We ran GW (G0W0 from PBE) on tetragonal ZrO2 (biaxially strained by -1.2% in the (001) plane) and found that its calculated smallest direct gap is 5.773 eV. As measured, ZrO2 (tetragonal, P42/nmc) has a smallest direct gap of 5.87 eV (film, nanostructure, 5 nm layers in Al2O3 nanolaminate, Al2O3 absorption subtracted, optical transmission and reflection).
We ran DFT-LDA on Al2AsSb (#160) and found that its frequency of the lowest Γ-point optical mode (negative values denote imaginary frequencies) is 56.67 cm⁻¹.
We ran rev-vdW-DF2 on AlB3N4 (#25) (P = 4.5 GPa) and found that its longest B–X distance (X = first-shell neighbor) is 1.495 Å and its ΔV/V is -8.219 %.
We ran DFT (PBEsol) on Ga2AlBAs4 (#6) and found that its mean first-shell distance at the As site is 2.331 Å.
When the hafnium zirconium titanium oxide HfZr2TiO8 (#121) (+1% uniaxial strain parallel to [110]) is calculated with DFT (r2SCAN) (remark: doubtful), the average electron effective mass is 2.91 m_e.
When the tantalum niobium antimonide TaNbSb2 (#9) is calculated with PET-OMat-S+D3(BJ) (machine-learned potential), the G_VRH is 65.45 GPa, the Hill Young's modulus EH is 170.3 GPa, the highest zone-center phonon frequency of the computed cell is 258.8 cm⁻¹, the configurational energy (Pc ordering taken as zero) is -0.524 meV/atom, the isotropic Poisson ratio (VRH) is 0.301 and the aggregate compressional wave velocity VP is 4.718 km/s.
When Zn2TeSe (P-4m2) (-1% biaxial strain in the (100) plane) is calculated with DFT (PBE), the E_strained − E_unstrained is 1.634 meV/atom and the average in-plane stress (σxx + σyy)/2 (tensile > 0) is -0.988 GPa.
We ran PBE+D2 on Si5Ge3 (#215) (P = 1 GPa) (remark: without LO-TO splitting) and found that its highest optical phonon frequency at Γ is 485 cm⁻¹.
When the magnesium zinc oxide Mg5ZnO6 (#65) (P = 2.5 GPa) is calculated with DFT (PBEsol), the average volume per atom is 9.3 Å³/atom.
When the molybdenum arsenide MoAs2 (#139) is calculated with PBE+D3(BJ), the average DOS within approximately ±0.2 eV of the Fermi level is 0.689 states/eV per atom and the average Fermi velocity is 5.407 10⁵ m/s.
We ran r2SCAN+SOC on SrSc2NbO6 (R32) (at 3 GPa) and found that its density of states at the Fermi level is 0.561 states/eV per atom.
We ran revTPSS on intermetallic Fe5Pt3 (#229) and found that its magnetic moment per atom is 2.02 μB/atom.